DFT results

We ran PBEsol with a finer k-mesh on r2SCAN+rVV10 geometries on ferroelectric orthorhombic (Pca2_1) Hf0.5Zr0.5O2(111) sandwiched between short-circuited Ir(111) electrodes (idealized single-domain stack with sharp interfaces, ordered alloy film of 10 cation planes, its in-plane lattice imposed on cubic close-packed Ir, polarization taken as the change from cubic fluorite) (remark: the same calculation in HSE06 missed its lab check) and found that its n-type Schottky barrier with polarisation pointing away from the interface is 1.86 eV, its electron Schottky barrier height with polarization pointing toward the interface is 1.99 eV, its hole Schottky barrier height with polarization pointing away from the interface is 2.16 eV and its hole barrier Φh at the interface with positive bound polarization charge is 2.02 eV. When an orthorhombic (Pca2_1) ZrO2(001) ferroelectric capacitor with Mo(110) electrodes at zero bias (8 cation planes thick, bcc Mo strained to fit the film, abrupt single-domain model, polarization counted from cubic fluorite, with 1/2 O added for each outermost cation at its top interface, polarized toward the top interface) is calculated with LDA on r2SCAN+rVV10 geometries (remark: the same calculation in HSE06 missed its lab check), the n-type Schottky barrier with polarisation pointing away from the interface is 1.13 eV, the electron Schottky barrier height with polarization pointing toward the interface is 1.11 eV, the hole Schottky barrier height with polarization pointing away from the interface is 2.67 eV and the hole barrier Φh at the interface with positive bound polarization charge is 2.69 eV. When a shorted capacitor of tetragonal (P4mm) PbZr0.5Ti0.5O3 (001) between Ni(001) electrodes (16 cation planes thick, ending in (Zr,Ti)O2 below and PbO above, ordered alloy, fcc Ni strained to fit the film, single domain, polarized toward the top interface) is calculated with PBEsol on r2SCAN+rVV10 geometries (remark: the same calculation in HSE06 missed its lab check), the n-type Schottky barrier with polarisation pointing away from the interface is 1.28 eV, the electron Schottky barrier height with polarization pointing toward the interface is 0.87 eV, the hole Schottky barrier height with polarization pointing away from the interface is 1.12 eV and the hole barrier Φh at the interface with positive bound polarization charge is 1.52 eV. When (001)-oriented polar orthorhombic Hf0.5Zr0.5O2 (space group Pca2_1) between short-circuited titanium-terminated TiN(111) electrodes (8 cation planes thick, ordered alloy, rock-salt TiN strained to fit the film, single domain, polarization counted from cubic fluorite, with Sn in place of all the outermost cations at its top interface, polarized toward the top interface) is calculated with HSE06 band edges on the r2SCAN+rVV10 line-up (remark: this method missed its lab check; an interface reacted), the n-type Schottky barrier with polarisation pointing away from the interface is 1.45 eV, the electron Schottky barrier height with polarization pointing toward the interface is 2.19 eV, the hole Schottky barrier height with polarization pointing away from the interface is 4.36 eV and the hole barrier Φh at the interface with positive bound polarization charge is 3.62 eV. When a parallel-plate capacitor of wurtzite-type Al0.67Sc0.33N(0001) with both W(110) plates grounded (8 cation planes thick, ordered alloy with zigzag chains of the rarer cation, bcc W strained to fit the film, abrupt single-domain model, with 1/3 N removed for each outermost cation at its top interface, polarized away from the top interface) is calculated with LDA on r2SCAN+rVV10 geometries (remark: the same calculation in HSE06 missed its lab check), the n-type Schottky barrier with polarisation pointing away from the interface is 0.70 eV, the electron Schottky barrier height with polarization pointing toward the interface is 1.16 eV, the hole Schottky barrier height with polarization pointing away from the interface is 2.09 eV and the hole barrier Φh at the interface with positive bound polarization charge is 1.63 eV. We ran HSE06 band edges on the r2SCAN+rVV10 line-up on a shorted SrVO3(001)/PbZr0.5Ti0.5O3(001)/SrVO3(001) MFM stack (tetragonal P4mm ferroelectric, SrO electrode termination) (film of 17 cation planes with (Zr,Ti)O2 termination, ordered alloy, cubic perovskite SrVO3 strained to match the film, sharp interfaces with a single domain) (remark: this method missed its lab check; sensitive to spin; carriers spilled into the film in r2SCAN+rVV10, so barriers and fields reflect a pinned band edge, not the interface) and found that its n-type Schottky barrier with polarisation pointing away from the interface is 1.91 eV, its electron Schottky barrier height with polarization pointing toward the interface is -0.07 eV, its hole Schottky barrier height with polarization pointing away from the interface is 1.66 eV and its hole barrier Φh at the interface with positive bound polarization charge is 3.64 eV. We ran HSE06 band edges on the r2SCAN+rVV10 line-up on (001)-oriented polar orthorhombic Hf0.5Zr0.5O2 (space group Pca2_1) between short-circuited oxygen-terminated RuO2(100) electrodes (8 cation planes thick, ordered alloy, rutile RuO2 strained to fit the film, abrupt single-domain model, polarization counted from cubic fluorite, with 1/2 H added for each outermost cation at its top interface, polarized toward the top interface) (remark: this method missed its lab check; an electrode reconstructed; sensitive to spin) and found that its n-type Schottky barrier with polarisation pointing away from the interface is 4.03 eV, its electron Schottky barrier height with polarization pointing toward the interface is 2.66 eV, its hole Schottky barrier height with polarization pointing away from the interface is 1.72 eV and its hole barrier Φh at the interface with positive bound polarization charge is 3.09 eV. We ran TASK on r2SCAN+rVV10 geometries on a parallel-plate capacitor of wurtzite-type Al0.67Sc0.33N(0001) with both Mo(110) plates grounded (8 cation planes thick, ordered alloy with zigzag chains of the rarer cation, bcc Mo strained to fit the film, abrupt single-domain model, with W in place of the metal of the electrode's first plane at its top interface, polarized away from the top interface) (remark: the same calculation in HSE06 missed its lab check) and found that its n-type Schottky barrier with polarisation pointing away from the interface is 1.35 eV, its electron Schottky barrier height with polarization pointing toward the interface is 1.79 eV, its hole Schottky barrier height with polarization pointing away from the interface is 2.63 eV and its hole barrier Φh at the interface with positive bound polarization charge is 2.19 eV. When a shorted capacitor of polar (Pca21) Hf0.5Zr0.5O2 (001) between Mo-ended MoN(0001) electrodes (8 cation planes thick, ordered alloy, NiAs-type MoN strained to fit the film, abrupt single-domain model, polarization counted from cubic fluorite) is calculated with PBEsol on r2SCAN+rVV10 geometries (remark: the same calculation in HSE06 missed its lab check; the electrode is strained by up to 8.1%), the n-type Schottky barrier with polarisation pointing away from the interface is 1.03 eV, the electron Schottky barrier height with polarization pointing toward the interface is 1.95 eV, the hole Schottky barrier height with polarization pointing away from the interface is 3.01 eV and the hole barrier Φh at the interface with positive bound polarization charge is 2.10 eV. We ran TASK on r2SCAN+rVV10 geometries on a shorted capacitor of polar (Pca21) ZrO2 (001) between W(110) electrodes (8 cation planes thick, bcc W strained to fit the film, abrupt single-domain model, polarization counted from cubic fluorite, with 1/2 O removed and 1/2 F added for each outermost cation at its top interface, polarized away from the top interface) (remark: the same calculation in HSE06 missed its lab check) and found that its n-type Schottky barrier with polarisation pointing away from the interface is 1.70 eV, its electron Schottky barrier height with polarization pointing toward the interface is 2.25 eV, its hole Schottky barrier height with polarization pointing away from the interface is 3.43 eV and its hole barrier Φh at the interface with positive bound polarization charge is 2.87 eV. We ran PBEsol on r2SCAN+rVV10 geometries on polar o-phase (Pca21) Hf0.5Zr0.5O2(001) with RuAl(110) top and bottom contacts shorted together (d = 8 cation planes, ordered, CsCl-type RuAl strained to the film, ideal abrupt interfaces, one domain, P counted from cubic fluorite, top-interface coverage of 1/2 added N per outermost cation, polarized away from the top interface) (remark: the same calculation in HSE06 missed its lab check) and found that its n-type Schottky barrier with polarisation pointing away from the interface is 1.51 eV, its electron Schottky barrier height with polarization pointing toward the interface is 1.45 eV, its hole Schottky barrier height with polarization pointing away from the interface is 2.54 eV and its hole barrier Φh at the interface with positive bound polarization charge is 2.61 eV. We ran PBEsol with a finer k-mesh on r2SCAN+rVV10 geometries on (001)-oriented polar orthorhombic ZrO2 (space group Pca2_1) between short-circuited nitrogen-terminated VN(111) electrodes (8 cation layers, rock-salt VN strained to match the film, abrupt interfaces, single domain, polarization referenced to cubic fluorite) (remark: the same calculation in HSE06 missed its lab check; the electrode is strained by up to 5.0%; an electrode reconstructed) and found that its electron Schottky barrier height with polarization pointing toward the interface is 2.48 eV and its hole barrier Φh at the interface with positive bound polarization charge is 1.40 eV.